Simulation summary

At the DFT (r2SCAN) level, the neutral Th self-interstitial (Th_i) in tetragonal ThRhSi3 (I4mm) (25-atom host supercell) shows a DOS within ~0.4 eV of EF of 0.367 states/eV per atom. At the DFT (r2SCAN) level, a substitutional Mn impurity at the Cu site (Mn_Cu) (next to 2 Ag, 6 Cu and 4 Pt) in orthorhombic PtAgCu2 (Pmm2) (x_Mn = 25%) shows a DOS within ~0.4 eV of EF of 0.316 states/eV per atom, a spin polarization around the Fermi energy of -5.38 %, a net spin magnetisation per cell of 4.484 μB and a maximum site-projected spin moment of 4.080 μB. At the DFT (LDA) level, a substitutional Pt impurity at the Pd site (Pt_Pd) in rhombohedral PdAu (R-3m) (biaxial ε∥ = +0.8% in (0001) ({111} in cubic indices), 1/16 substitution) shows a DOS within ~0.4 eV of EF of 0.641 states/eV per atom. At the DFT-PBE level, a substitutional Mo impurity at the Ti site (Mo_Ti) in trigonal HfTi2N3 (P-3m1) (x_Mo = 12.5%) shows a DOS within ~0.4 eV of EF of 0.382 states/eV per atom. According to rev-vdW-DF2, a substitutional P impurity at the S site (P_S) (next to 6 Mo) in hexagonal ZrMoCS (P-6m2) (x_P = 12.5%) has a DOS within ~0.4 eV of EF of 0.465 states/eV per atom. According to optB88-vdW, N substituting for C (site 1 of 6) in NbSiC2 (P3m1) (5.56% N) has a DOS within ~0.4 eV of EF of 0.377 states/eV per atom. At the DFT-PBEsol level, a neutral As vacancy in Ag3As (P63cm) (24-atom cell) shows a DOS within ~0.4 eV of EF of 0.260 states/eV per atom. According to DFT (r2SCAN), In substituting for W in HfWO4 (Cmmm) (1 in 4) has a DOS within ~0.4 eV of EF of 0.459 states/eV per atom. According to DFT-PBE, L12 Ni3Fe has a DOS within ~0.4 eV of EF of 0.880 states/eV per atom, a spin polarization around the Fermi energy of -59.74 % and a maximum site-projected spin moment of 2.899 μB. In experiments on it, the ordered moment is 2.97 μB (Cu3Au type, for Fe, ordered, neutron diffraction). At the DFT (r2SCAN) level, a substitutional Si impurity at the C site (Si_C) in trigonal HfNbC2 (P3m1) (on 1 of 18 sublattice sites) shows a DOS within ~0.4 eV of EF of 0.359 states/eV per atom. According to DFT-PBEsol, a neutral P-site vacancy (V_P) in rhombohedral CdSnPAs (R3m) (28-atom host supercell) has a DOS within ~0.4 eV of EF of 0.306 states/eV per atom. At the DFT-PBE level, a substitutional Bi impurity at the Si site (Bi_Si) (site 1 of 6) in orthorhombic BaLaAuSi3 (Amm2) (on 1 of 12 sublattice sites) shows a DOS within ~0.4 eV of EF of 0.487 states/eV per atom. At the DFT (r2SCAN) level, a substitutional Si impurity at the P site (Si_P) in rock-salt InP (Fm-3m) (on 1 of 16 sublattice sites) (remark: doubtful) shows a DOS within ~0.4 eV of EF of 0.439 states/eV per atom. At the LAK level, a substitutional Hf impurity at the Zr site (Hf_Zr) in cubic Zr4Co7Ge6 (Im-3m) (x_Hf = 25%) shows a DOS within ~0.4 eV of EF of 0.431 states/eV per atom. At the SCAN level, MgCu2-type HfMo2 shows a DOS within ~0.4 eV of EF of 0.549 states/eV per atom. According to DFT-PBE, a neutral Cu vacancy (next to 2 Ag, 7 Al and 3 Cu) in AgCu4Al5 (Cm) (30-atom cell) has a DOS within ~0.4 eV of EF of 0.210 states/eV per atom.